{"compound": "trigonal ordered ScIn0.5Ga0.5O3", "space_group": "P-3m1, no. 164", "system": "uniaxially strained by -3% along [0001], zero transverse strain", "method": "r²SCAN", "remark": "without LO-TO splitting", "top optical phonon [cm⁻¹]": 696}
{"compound": "tetragonal Zr2Si", "space_group": "I4/mcm, no. 140", "method": "HISS", "remark": "without LO-TO splitting", "top optical phonon [cm⁻¹]": 348}
{"compound": "tetragonal Ba2Sb", "space_group": "I4/mmm, no. 139", "system": "uniaxially strained by -1.5% along [110], zero transverse strain", "method": "GGA-PBEsol", "remark": "without LO-TO splitting", "top optical phonon [cm⁻¹]": 108}
{"compound": "Ca2PtNiGe2", "space_group": "P-4m2", "method": "PET-OMat-S (machine-learned potential)", "remark": "without LO-TO splitting", "top optical phonon [cm⁻¹]": 210}
{"compound": "Li4AgNI2", "space_group": "Immm", "method": "GGA-PBEsol", "remark": "without LO-TO splitting", "top optical phonon [cm⁻¹]": 633}
{"compound": "tetragonal Pt3Pd", "space_group": "I4/mmm, no. 139", "system": "(001) plane strained biaxially by +3%, remaining dimensions unchanged", "method": "r²SCAN", "remark": "without LO-TO splitting", "top optical phonon [cm⁻¹]": 172}
{"compound": "cubic MnPd2In", "space_group": "Fm-3m, no. 225", "system": "(001) in-plane biaxial strain of +1.5%", "method": "MACE-MPA-0 (machine-learned potential)", "remark": "without LO-TO splitting", "top optical phonon [cm⁻¹]": 162}
{"compound": "tetragonal Sc2TiAlO", "space_group": "P4/mmm, no. 123", "method": "SevenNet-0 (machine-learned potential)", "remark": "doubtful: it relaxed to a cell whose proportions differ from the given one's by over 8%; without LO-TO splitting", "top optical phonon [cm⁻¹]": 381}
{"compound": "orthorhombic Ca2MgRu2", "space_group": "Immm, no. 71", "method": "HSE06", "remark": "without LO-TO splitting", "top optical phonon [cm⁻¹]": 322}
{"compound": "cubic PtRhSi", "space_group": "F-43m, no. 216", "method": "GGA-PBEsol", "remark": "without LO-TO splitting", "top optical phonon [cm⁻¹]": 361}
{"compound": "orthorhombic In4NAs3", "space_group": "Amm2, no. 38", "system": "(001) in-plane biaxial strain of -2.25%", "method": "HSEsol", "remark": "without LO-TO splitting", "top optical phonon [cm⁻¹]": 466}
{"compound": "monoclinic Cd2HfO4", "space_group": "C2/m, no. 12", "system": "(001) in-plane biaxial strain of +1.5%", "method": "HSE06", "remark": "without LO-TO splitting", "top optical phonon [cm⁻¹]": 692}
{"compound": "KTaO3", "space_group": "Pm-3m", "system": "started as P4mm", "method": "GGA-PBEsol", "remark": "without LO-TO splitting", "top optical phonon [cm⁻¹]": 533, "observed": "highest zone-centre phonon 838 cm⁻¹ (cubic perovskite, 295 K, infrared reflectance)"}
{"compound": "trigonal ordered Cd0.25Mg0.75Se0.25Te0.75", "space_group": "P3m1, no. 156", "method": "r²SCAN", "remark": "without LO-TO splitting", "top optical phonon [cm⁻¹]": 302}
{"compound": "W4Nb3Mo", "space_group": "Cm", "system": "+1.5% biaxial strain in the (001) plane, other dimensions held", "method": "r²SCAN", "remark": "without LO-TO splitting", "top optical phonon [cm⁻¹]": 266}
{"compound": "hexagonal Au3Ag2In", "space_group": "P-6m2, no. 187", "method": "PET-OMAD-S (machine-learned potential)", "remark": "without LO-TO splitting", "top optical phonon [cm⁻¹]": 158}
{"compound": "PNO", "space_group": "I212121", "method": "r²SCAN", "remark": "without LO-TO splitting", "top optical phonon [cm⁻¹]": 1283}
{"compound": "triclinic KScGeBr3Cl3", "space_group": "P1, no. 1", "method": "PET-MAD-S 1.6 (machine-learned potential)", "remark": "without LO-TO splitting", "top optical phonon [cm⁻¹]": 296}
{"compound": "tetragonal MoIr2Al", "space_group": "P4/mmm, no. 123", "system": "with the lattice vectors of MoNi2Al", "method": "GGA-PBEsol", "remark": "without LO-TO splitting", "top optical phonon [cm⁻¹]": 464}
{"compound": "tetragonal Tl2HgSiSe4", "space_group": "I-42m, no. 121", "method": "LDA", "remark": "without LO-TO splitting", "top optical phonon [cm⁻¹]": 389}
{"compound": "monoclinic ordered Sn0.25Ge0.75Se0.25Te0.75", "space_group": "Pm, no. 6", "system": "(001) plane strained biaxially by -1.5%, remaining dimensions unchanged", "method": "r2SCAN+rVV10", "remark": "without LO-TO splitting", "top optical phonon [cm⁻¹]": 214}
{"compound": "rhombohedral BaCuZnSn", "space_group": "R3m, no. 160", "method": "SevenNet-0 (machine-learned potential)", "remark": "without LO-TO splitting", "top optical phonon [cm⁻¹]": 149}
{"compound": "hexagonal LuHBr2", "space_group": "P63/mmc, no. 194", "method": "rVV10", "remark": "without LO-TO splitting", "top optical phonon [cm⁻¹]": 1123}
{"compound": "tetragonal Zr2Co", "space_group": "I4/mmm, no. 139", "method": "GGA-PBEsol", "remark": "without LO-TO splitting", "top optical phonon [cm⁻¹]": 227}